Simulation summary

crystal; symmetry; system; theory; remark; result
polar orthorhombic hafnium oxide; Pca2₁; W_Hf defect, charge -1, spin 3/2, about C1 symmetry, nucleus: Hf with 7 O at 2.05 to 2.22 Å, 3.4 Å from the atom with the most spin; hybrid DFT (HSE06); the electron may be partly the host's own; "net spin on the atom (in its Voronoi cell) 0.006 electrons; net s spin on the atom (in its PAW sphere) 0.001 electrons; net d spin on the atom (in its PAW sphere) 0.005 electrons"
gaseous InMe2(NEtMe); -; name: (ethylmethylamido)dimethylindium; G0W0@ωB97X-D3(BJ)//ωB97X-D3(BJ); not checked against measurements; "binding energy of occupied level 2 (counted from the highest, with levels of like energy grouped) 9.5 eV; binding energy of occupied level 3 (counted from the highest, with levels of like energy grouped) 9.9 eV; binding energy of occupied level 4 (counted from the highest, with levels of like energy grouped) 12.0 eV; binding energy of occupied level 5 (counted from the highest, with levels of like energy grouped) 12.6 eV; binding energy of occupied level 6 (counted from the highest, with levels of like energy grouped) 13.6 eV; binding energy of occupied level 7 (counted from the highest, with levels of like energy grouped) 13.8 eV"
Si–Si bond of the Si cluster Si(SiH₃)₃–SiH₃ oxidized by aqueous H₂O₂ in the presence of F⁻; -; 3 additional explicit water molecules, 1 M preassociated etchant, stepwise oxidation; LC-ωPBE-D3(BJ)/SMD//B3LYP-D4; this method missed its lab check; "Gibbs energy of the reactant complex relative to the separated reactants (25 °C) 21.0 kJ/mol; Gibbs energy of the intermediate relative to the separated reactants (with the bond broken and nothing in its place, 25 °C) 53.9 kJ/mol; Gibbs energy of the second transition state relative to the separated reactants (2 Si-O bonds form, O-O breaks and H transfer, 25 °C) 126.0 kJ/mol; Gibbs energy of the product complex relative to the separated reactants (25 °C) -443.2 kJ/mol"
substitutional Ir at a top-layer Al site of the Al-terminated Al₃Ti(110) surface; -; -; RPBE on rescaled rev-vdW-DF2 geometries; the same calculation in rev-vdW-DF2 missed its lab check on pure metals; "substitution energy (Ir taken from solid Ir, Al returned to solid Al) -0.25 eV; segregation energy (from the like site 5.4 Å deep, negative if this site is favored) 0.22 eV"
initially clean Si(111)-(2×2) adatom–rest-atom surface after adsorption of 7.8 Cl atoms per nm²; -; removal of one surface atom as SiCl2(g), periodic surface cell, 1.53 nm² in area; HSE06//r2SCAN+rVV10; "not checked against measurements; a rebuilt layer, which a real surface needn't reach; an upper bound"; removal energy (at the easiest site found, with any ligands taken from the surface) 3.23 eV
amorphous indium gallium zinc oxide with an atomic ratio of In:Ga:Zn = 2:1:3; -; "O atom (bonded to 2 In and 1 Ga; 2.86 Å from the defect) at an O vacancy holding two H (charge 0; as two H on metals; the missing O was bonded to 3 In and 1 Zn; nearest metals In at 2.0 Å, In at 2.1 Å, Zn at 2.5 Å, In at 2.6 Å and Zn at 3.2 Å)"; DFT (r2SCAN); "not checked against measurements; a learned potential made the glass; with the core hole its sign may differ"; "initial-state O 1s binding-energy shift (relative to its element's mean in the defect-free film) 0.18 eV; initial-state O 1s binding-energy shift (relative to the same atom without the defect) -0.11 eV"
diffusion of the pair of substitutional W and a vacancy on Al sites along the (211) twin boundary in θ-CuAl2; -; -; RPBE; not checked against measurements; segregation energy from the same defect in bulk CuAl2 (negative if bound) -0.99 eV
OH-terminated α-cristobalite SiO₂(101) with 4.9 single Si-OH groups per nm²; -; band of the bend of OH bonded to Si (2 modes per cell) at the reacting site after the step Hf-O-H* + GaMe3 → Hf-O-GaMe2* + CH4 (earlier: HfCl4 binds at O-H and loses Cl as HCl, then H2O replaces the grafted group's Cl with OH, releasing HCl (three times)), computational cell 1.6 nm² in area; DFT-PBEsol; "such values missed their lab check in r2SCAN+rVV10; the product may have lower forms"; harmonic wavenumber (intensity-weighted mean) 1053 cm-1
dissociation of adsorbed HCOOH into adsorbed HCO and adsorbed OH on Ir(211) bearing 1.6 acetylacetonate ligands per nm²; -; 1.82 nm² cell, acac: acetylacetonate; rev-vdW-DF2; "this method missed its lab check on clean surfaces' barriers; the layer has a lower arrangement that the search missed; counts from the reactant's rearranged layer; the top may be too high, as its layer is in a higher form than the reactant's; the search may have missed a lower arrangement of the layer; the clean surface's cell may differ in width"; energy of the transition state less that on the clean surface, both relative to the gas 0.30 eV
wurtzite aluminum nitride; P6₃mc; Na_Al defect, charge state +2, S = 1, approximately C_3v symmetry; PBEsol on HSE06 geometries; "such values missed their lab check; the ground state is unsure; may be spin-contaminated; not corrected for spin contamination"; "zero-field splitting D (spin-spin part only) 3208 MHz; size of the zero-field splitting E (spin-spin part only) 0.00 MHz"
polar Pca2_1 Hf₀.₅Zr₀.₅O₂(001) slab between the Ti faces of two TiN(111) electrodes shorted together; -; 8 cation planes thick, ordered alloy, rock-salt TiN strained to fit the film, abrupt single-domain model, polarization counted from cubic fluorite, with V in place of all the outermost cations and 1/2 O added for each outermost cation at its top interface, polarized toward the top interface; PBEsol on r2SCAN+rVV10 geometries; "the same calculation in HSE06 missed its lab check; sensitive to spin"; "electron barrier (interface that the polarization points away from) 0.88 eV; electron barrier (interface that the polarization points toward) 1.65 eV; hole barrier (interface that the polarization points away from) 3.17 eV; hole barrier (interface that the polarization points toward) 2.41 eV"
near-interface V_O–H defect in an a-HfO₂/ML MoS₂ stack; -; z = 1.1 Å into amorphous HfO₂, with z = 0 at interface 1; HSE06+D3(BJ); "one site in one model; the passivant doesn't stay bonded at the defect; this method missed its lab check"; isotropic Mo-95 hyperfine coupling of the atom with the most spin (charge state +2) -20.1 MHz
ligand redistribution TaH₃Br₂(g) + BH₃(g) → TaH₄Br(g) + BH₂Br(g); -; -; collision-limit rate theory on r2SCAN-D4//ωB97X-D3(BJ); "not checked against measurements; no saddle was found, and the real rate may be far lower; the pair may be trapped as a complex"; "log10 of an upper bound on the rate constant in cm³ molecule⁻¹ s⁻¹ (100 °C, high-pressure limit) -25.2; log10 of an upper bound on the rate constant in cm³ molecule⁻¹ s⁻¹ (200 °C, high-pressure limit) -21.6; log10 of an upper bound on the rate constant in cm³ molecule⁻¹ s⁻¹ (300 °C, high-pressure limit) -19.2; log10 of an upper bound on the rate constant in cm³ molecule⁻¹ s⁻¹ (400 °C, high-pressure limit) -17.5"
BP:Se (F-43m, [Se] = 1.3×10²¹ cm⁻³, 3.12% of the P sublattice); -; periodic neutral impurities, r2SCAN lattice of the undoped host, spin-orbit coupling neglected; LAK on r2SCAN geometries; the same calculation in HSE06 missed its lab check; "optical effective mass (undoped host with as many electrons in rigid bands) 0.416 m_e; unscreened plasma energy (undoped host with as many electrons in rigid bands) 2.11 eV"
InAlP2; P-4m2; La on In's site; DFT (r2SCAN); -; "distance from the La atom to its nearest neighbour, P (charge 0) 2.79 Å; displacement of the La atom from the lattice site (charge 0) 0.07 Å"
ZnSe:Ga (F-43m, [Ga] = 1.4×10²¹ cm⁻³, 6.25% of the Zn sublattice); -; periodic neutral impurities, r2SCAN lattice of the undoped host, spin-orbit coupling neglected; HSE06 on r2SCAN geometries; "not checked against measurements; its carriers are neither clearly free nor bound"; "shift of the valence band edge on doping (aligned at the host's cores) -0.028 eV; spectral weight kept by the valence band edge 99 %; share of the valence band edge on Ga 0.5 %"
Ga-substituted Pbca Hf₀.₇₅Zr₀.₂₅O₂ (antipolar orthorhombic), Ga/(all cations) = 12.5%, compensating O vacancy site fraction = 3.12%; -; zero stress, one Hf₂₁Zr₇Ga₄O₆₂ special quasirandom structure (SQS); r2SCAN+rVV10; -; "effective coordination number of Ga 5.5; mean bond length of Ga 2.005 Å; effective coordination number of Hf 6.6; mean bond length of Hf 2.121 Å; effective coordination number of Zr 6.7; mean bond length of Zr 2.143 Å"
amorphous Ga-Zn oxide (Ga:Zn = 5:1); -; "O atom (bonded to 3 Ga; 3.81 Å from the defect) at interstitial H (charge -1; as a hydroxyl; nearest metals Ga at 2.4 Å, Ga at 2.5 Å, Ga at 2.5 Å, Ga at 2.6 Å and Zn at 2.6 Å)"; DFT (r2SCAN); "such values missed their lab check; a learned potential made the glass; metals trap two of the electrons; includes a lasting rearrangement of the glass"; "quadrupole coupling C_Q of ¹⁷O 5.22 MHz; field-gradient asymmetry η 0.18"
AlCl₂(H₂O)-OAl(OH)₂(H₂O) in water; -; initial state, bond at the dash not yet attacked; ωB97M-V/SMD//B3LYP-D4; -; "Al-O Wiberg bond order (bond to the leaving group) 0.43; intrinsic atomic orbital charge on the central Al 1.28 e; intrinsic atomic orbital charge on the leaving O -0.89 e; HOMO energy -10.762 eV; LUMO energy (may be a diffuse state) 0.358 eV"
zinc-blende silicon carbide; -; Fe_C defect, defect charge +3, 2S = 3, off-center Fe (vacancy-interstitial-like geometry), n_def = 1×10²⁰ cm⁻³, phonon-carrier scattering not included; PBEsol (partly with r2SCAN force constants) + T-matrix and Boltzmann transport; "the same calculation in r2SCAN missed its lab check on dopants that give free carriers; the defect's scattering is probably a little low; leaves out scattering by the defect's spin or reorientation; from a small supercell, whose images affect the defect strongly"; "mean phonon-defect scattering rate from the force-constant change alone (2 THz) 0.64 ns⁻¹; mean phonon-defect scattering rate from the force-constant change alone (3 THz) 4.9 ns⁻¹; mean phonon-defect scattering rate from the force-constant change alone (4 THz) 37 ns⁻¹; mean phonon-defect scattering rate from the force-constant change alone (6 THz) 130 ns⁻¹; mean phonon-defect scattering rate from the force-constant change alone (8 THz) 170 ns⁻¹; mean phonon-defect scattering rate from the force-constant change alone (12 THz) 190 ns⁻¹"
beryllium at the Σ5 (310)[001] symmetric tilt grain boundary in fcc copper; -; replacing Cu at the most compressed boundary site, coverage of one solute atom per 0.81 nm²; DFT (r2SCAN); this method missed its lab check; segregation energy from a substitutional site in bulk Cu (negative if bound) -0.24 eV
ligand redistribution WH(CH₃)₅(g) + AlH₃(g) → WH₂(CH₃)₄(g) + AlH₂(CH₃)(g); -; -; ωB97X-D3(BJ); -; "reaction entropy at 298 K and 1 bar 37.8 J/(mol K); zero-point contribution to the reaction enthalpy 0.7 kJ/mol"
alpha-alumina; R3̄c; Li_Al defect, N↑ − N↓ equivalent to 2 μB at q = +2 and 1 μB at q = +1; HISS; such values missed their lab check; "effective phonon energy (charge +2, along the +2/+1 configuration coordinate) 60 meV; relaxation energy (charge +1, from the geometry of charge +2) 1.74 eV; Huang Rhys factor (charge +1, from the geometry of charge +2) 24; effective phonon energy (charge +1, along the +2/+1 configuration coordinate) 67 meV; emission width at 0 K (electron capture at charge +2) 0.85 eV"
Al8SbAs7; F-43m; La on Al's site, an ordered alloy, on the 16e site with 4 As neighbours at a mean 2.48 Å; hybrid DFT (HSE06); a lower state may be missing; only stable charge 0.00 e
a-In-Ga-O (cation ratio In:Ga = 2:1); -; "Ga atom (bonded to 4 O; to 5 O without the defect; 2.15 Å from the defect) at an O vacancy (charge +2; the missing O was bonded to 2 In and 2 Ga; nearest metals In at 2.1 Å, Ga at 2.2 Å, In at 2.2 Å, Ga at 2.5 Å and Ga at 3.7 Å)"; HSE06 on r2SCAN geometries; "such values missed their lab check; a learned potential made the glass"; quadrupole coupling C_Q of ⁷¹Ga 20.1 MHz
diffusion of the pair of substitutional Al and a vacancy on Ti sites along the Σ11 (113)[1-10] symmetric tilt grain boundary in rock-salt TiN; -; -; RPBE; not checked against measurements; migration barrier (along [33-2]) 2.83 eV
Si₀.₅Ge₀.₅(100)-2×1 with 1 ML of H (one on every dimer atom); -; "Sn atom (in C6H18N3Sn; bonded to 3 N, and to Si of the surface) of the adsorbed product of the step Si-H* + Sn(NMe2)4 → Si-Sn(NMe2)3* + HNMe2, θ = 0.82 nm⁻²"; HSE06 ΔSCF on r2SCAN+rVV10 geometries; "not checked against measurements; one random arrangement of the alloy; the product may have lower forms"; core-level Sn 3d5/2 binding-energy shift (relative to Sn bonded to 4 N in gaseous Sn(NMe2)4) -1.38 eV
reaction SiH3CH3* → SiH2CH3* + H* on Si-terminated MnP-type RhSi(011) (axes b < a < c) precovered with 4.4 CH2CHCH2 per nm²; -; slab area 1.58 × 10⁻¹⁴ cm² per cell; harmonic transition-state theory on r2SCAN+rVV10//rev-vdW-DF2; "the same calculation in rev-vdW-DF2 missed its lab check on clean surfaces' barriers; the barrier may be too high, as the path starts above the reactants' lowest state; the saddle is mainly another motion than the bond's breaking"; "log10 of the forward rate constant in s⁻¹ (200 °C) 4.3; log10 of the forward rate constant in s⁻¹ (300 °C) 5.4; log10 of the forward rate constant in s⁻¹ (400 °C) 6.1; log10 of the backward rate constant in s⁻¹ (300 °C, per site at unit coverages) 1.3; log10 of the reaction probability per collision from the gas (300 °C, if the layer doesn't block it) -7.1"
hydrogen interstitial (H_i) in a-In-Ga-Zn-O with In:Ga:Zn = 1:1:2; -; mean of the samples; HSE06 + transition-state theory with r2SCAN prefactors; "a learned potential made the glass; the activation energy is too high, to judge by measurements"; "log10 of the defect's diffusivity in cm²/s (charge +1, at 100 °C) -17.4; log10 of the defect's diffusivity in cm²/s (charge +1, at 200 °C) -14.0"
reaction Ni(tmeda)(C2H5)Cl* + H* → Ni(tmeda)Cl* + C2H6* on Al-terminated Ni2Al3(10-11); -; tmeda: tetramethylethylenediamine; harmonic transition-state theory on RPBE//rev-vdW-DF2; -; log10 of the backward rate constant in s⁻¹ (300 °C, per site at unit coverages) -8.6
nitrided 4H-SiC(112̄0)/SiO₂ stack; -; "N atom (bonded to 3 Si at 1.75 to 1.77 Å; 5.1 Å from the defect's centre; 0.9 Å into the 4H-SiC from the interface) at interstitial H (charge -1; 3.5 Å into the amorphous SiO2 from the interface) in a stack"; r2SCAN ΔSCF on HSE06 geometries; "atoms' shifts narrowly missed their lab check; one small model of the interface"; core-level N 1s binding-energy shift (relative to the same atom without the defect) -0.34 eV
(2×2)-O/Ru(0001) (0.25 ML, hcp hollow); -; "surface Ru atom (bonded to H and 9 Ru, and to Si of the adsorbate; 1.2 Å below the adsorbate-free surface's top heavy atom) beside intact adsorbed SiH3(NEt2), θ = 0.99 nm⁻²"; r2SCAN on r2SCAN+rVV10 geometries; at best metastable, as a reacted form is lower; "Bader charge of Ru (ground state) -0.02 e; Bader charge of Ru (with the core hole, counting its charge) -0.31 e"